Ba3SrMg2P3Cl3 (Cm) by r2SCAN meta-GGA → mean electron mass 0.31 m_e
ordered Si0.5Ge0.25Sn0.25(11-20) surface (P3m1), H-capped slab of thickness 8.1 Å by MACE-MPA-0 (machine-learned potential) → surface energy relative to the bulk and H2 molecules 0.144 J/m²
rutile GeO2 (P42/mnm), Ag(Ge) center, substitution level 1/8 by PBEsol+D3 → calculated gap between filled and empty levels 0.000 eV
MoS2, neutral S vacancy in a sheet, under +1.2% of biaxial strain in its plane, 36-atom cell by HSE06 hybrid DFT → ionization energy 6.23 eV
GaAl6P7 (Cm), Hg(Al) center (site 3 of 6), substitution level 1/18 by AM05 (remark: doubtful: it includes the strain energy of another functional's geometry) → substitution energy 2.24 eV
Heusler TiFe2Sn (Fm-3m), (110) surface, 6.3 Å film by DFT (PBEsol) → density of states within about 0.2 eV of the Fermi level 1.046 states/eV per atom, spin polarisation near the Fermi level -56.70 %, largest spin moment on one atom 1.581 μB
ordered Sn0.5Ge0.5O2 (Cmmm), Al(Ge) center, substitution level 1/4 by DFT (PBEsol) (remark: doubtful) → substitution energy -1.54 eV
Zn2GaAl3O8 (R-3m), neutral O(i) center, 28-site supercell by HSE06@PBE → calculated widest gap near the Fermi level 5.004 eV, calculated gap between filled and empty levels 5.004 eV